DFT results

The band of the bend of OH bonded to Al (mixed with the antisymmetric Al-O stretch of OH bonded to three Al; the lower in wavenumber of 2 such; one mode per cell) at the reacting site before the step O-H* + HfCl4 → O-HfCl3* + HCl on amorphous Al2O3 with 7.2 OH per nm² (1.1 nm² cell) was studied in PBEsol (remark: not checked against measurements; one small patch, and a learned potential made the glass; other bonds also changed, which the equation doesn't show; less sure, as it couples to atoms that were held), where its infrared intensity I_⊥ (per cell, field perpendicular to the surface plane) equals 41 km/mol.
Within HSE06, the Ta–Ga complex (Ta_{Hf}–Ga_{Hf}) in ordered Hf₀.₅Zr₀.₅O₂ [Pc] (ordered alloy, lowest-energy configuration for each charge state) (remark: the supercell may bias an open shell's anisotropy; its two charges lie on unlike sites or axes; not checked against measurements) is found to have a Fermi level above E_V at which the stable charge state changes between -1 and -2, for a hydrostatic volume change of -1.5% of 5.285 eV, a Fermi level above E_V at which the stable charge state changes between -1 and -2, for a hydrostatic volume change of +1.5% of 5.030 eV, an ε(-1/-2) − E_VBM at -2% biaxial (001) strain of 5.612 eV, an ε(-1/-2) − E_VBM under [100] uniaxial stress at -1% strain of 5.261 eV and an ε(-1/-2) − E_VBM under [100] uniaxial stress at +1% strain of 5.059 eV.
Within HSE06, Sc on Ga's site next to interstitial N in wurtzite GaN [P63mc] (charge +1, spin 1, about Cs symmetry, nucleus: Ga with 4 N at 1.95 to 1.96 Å, 3.62 Å from the atom with the most spin) is found to have a ⁶⁹Ga quadrupole coupling constant of 1.66 MHz, a η_Q of 0.42, an integrated spin magnetization in the atom's Voronoi volume of 0.000 electrons, a s-orbital spin population in the atom's PAW sphere of -0.001 electrons and an atomic p spin population ρ_p (PAW sphere) of -0.001 electrons.
Within r2SCAN+rVV10, GaMe3 adsorbed on bare tetragonal W2N(001), of the β-Mo2N type (adsorbed as the whole molecule, 0.68 per square nanometre) (remark: the surface is metastable, as it has a lower form; at best metastable, as a reacted form is lower in r2SCAN+rVV10) is found to have a min. d(Ga–W), adsorbate Ga to surface W of 2.81 Å, a min. d(C–W), adsorbate C to surface W of 2.56 Å, a min. d(H–W), adsorbate H to surface W of 2.15 Å, a min. d(Ga–N), adsorbate Ga to surface N of 2.04 Å, a largest change in gallium-carbon bond length on adsorption of 0.094 Å and a largest change in carbon-hydrogen bond length on adsorption of 0.022 Å.
An O atom (bonded to 1 Ga and 3 Zn; 3.62 Å from the defect) at interstitial H (charge -1; as a hydroxyl; nearest metals Ga at 2.5 Å, Zn at 2.6 Å, Zn at 2.8 Å, Zn at 2.8 Å and Ga at 3.1 Å) in amorphous Ga-Zn oxide (Ga:Zn = 1:1) was studied in LAK on r2SCAN geometries (remark: such values missed their lab check; a learned potential made the glass; metals trap two of the electrons; includes a lasting rearrangement of the glass), where its C_Q (e²qQ/h) of ¹⁷O equals 2.81 MHz.
gaseous GeBrCl3 was studied in ωB97X-D3(BJ), where its dipole moment equals 0.35 D.
the solution-phase exchange [WO₂(C₂H₃O₂)(OH)₂(H₂O)]⁻ + C₂H₄O₂ ⇄ [WO₂(C₂H₃O₂)₂(OH)(H₂O)]⁻ + H₂O (solvent: water) (ligand, in any protonation state: acetate) was studied in r2SCAN-D4/SMD//B3LYP-D4 with no outer waters (remark: not checked against measurements, and ωB97M-V/SMD's mean absolute error on binding constants is 9.3 log units), where its log10 equilibrium constant (25 °C) equals -1.8.
Within RPBE on rescaled r2SCAN geometries, an extra Cl atom in amorphous Ru37Ta37N26 (mean over cells, without zero-point energy) (remark: not checked against measurements; an unconverged hop may be higher; leaves out a cell with no converged saddle; for H in metallic glasses such barriers are mostly above the measured ones; a learned potential made the glass) is found to have an activation energy for permeation per atom relative to Cl₂ gas of 3.96 eV.
aqueous [Ga(C5H10NO2S)(H2O)4]²⁺ (octahedral, singlet, ligand bound by 1 amine N and 1 carboxyl O; ligand, in any protonation state: L-methioninate) was studied in B3LYP-D4/C-PCM with no outer waters, where its distance from the Ga center to the coordinated carboxyl oxygen equals 1.931 Å, its Ga-N(amino) bond length equals 2.042 Å, its length of the shortest Ga–OH₂ bond equals 2.017 Å and its maximum Ga–O distance to coordinated water equals 2.039 Å.
Within ωB97M-V//ωB97X-D3(BJ), the reactant complex of the gas-phase oxygen transfer Ir(hfac)(CO) + N2O → IrO(hfac)(CO) + N2 (singlet; hfac: hexafluoroacetylacetonate) (remark: not checked against measurements; strong spin-orbit coupling is left out) is found to have a ΔH_298 with respect to the isolated reactants of -133.3 kJ mol⁻¹.
Within HSE06, the Si–N complex (Si_{C}–N_{C}) in 4H-silicon carbide (4H polytype, charge 0, spin 1/2, on the hexagonal site of C and the quasi-cubic site of C, about Cs symmetry, nucleus: C with 4 Si at 1.87 to 1.91 Å, 3.53 Å from the atom with the most spin, mean of 2 alike) (remark: this charge is never the stable one) is found to have a ¹³C hyperfine A-tensor eigenvalue closest to zero of 19.2 MHz, a middle principal component of the carbon-13 HFC tensor (ordered by magnitude) of 19.6 MHz, a largest-magnitude principal value of the ¹³C hyperfine tensor of 20.1 MHz and a core polarisation term of the ¹³C isotropic HFCC of 0.81 MHz.
Within RPBE ΔSCF on r2SCAN+rVV10 geometries, an F atom (in F4W; bonded to W) of reacted WF6 (split into F4W (on Ta) and 2 × F (on Ta)) on clean Ta(110) (surface coverage 0.81 nm⁻²) (remark: its lab check passed, but had no case like this; other products may be lower) is found to have a F 1s core-level binding energy (CLBE, Fermi-level reference, aligned to one measured peak) of 684.41 eV.